With r2SCAN+rVV10, we obtain for SiHCl3 adsorbed on W(110), with half a layer of O in threefold hollows (2×1) (coverage 0.88 per nm², intact) (remark: at best metastable, as a reacted form is lower in r2SCAN+rVV10) a shortest nonbonded distance from adsorbate Cl to surface W of 3.52 Å, a largest change in Si-Cl bond length on adsorption of 0.013 Å and a largest change in Si-H bond length on adsorption of -0.003 Å.